First-principles data

Sc-site Mo at the Σ11 (113) symmetric grain boundary ([1-10] tilt axis) of L12-type Al3Sc, one solute atom per 1.11 nm²
functional: r²SCAN
remark: not checked against measurements
impurity segregation energy at the most favourable site with respect to a substitutional lattice site in bulk Al3Sc (negative = exothermic): -0.83 eV

Ti_Sc substitutional defect at the coincidence-site interface of Al3Sc(111) and N-terminated WC-structured TaN(0001), one solute atom per 0.87 nm², matched at 1:4 surface cells, rotated by 0°, TaN strained by -1.6% and -1.6%
functional: r²SCAN
remark: not checked against measurements; an idealized interface, with no sites tried inside the TaN
impurity segregation energy at the most favourable site with respect to a substitutional lattice site in bulk Al3Sc (negative = exothermic): 0.02 eV

W substituting for Al at the coincidence interface of Al3Sc(111) with Ti(0001), substituting for Al 1.2 Å from the interface plane, one solute atom per 0.87 nm², matched at 1:4 surface cells, rotated by 0°, Ti strained by -1.6% and -1.6%
functional: r²SCAN
remark: not checked against measurements; an idealized interface, with no sites tried inside the Ti
E_seg relative to a substitutional site in bulk Al3Sc (negative if bound): -0.09 eV

Ru_Sc at the CSL interface between Al3Sc(111) and wurtzite AlN(000-1) with N termination of the AlN, one solute atom per 1.16 nm², matched at 4:13 surface cells, rotated by 13.9°, AlN strained by 3.2% and 3.2%
functional: RPBE
remark: not checked against measurements; an idealized interface, with no sites tried inside the AlN
impurity segregation energy at the most favourable site with respect to a substitutional lattice site in bulk Al3Sc (negative = exothermic): -1.02 eV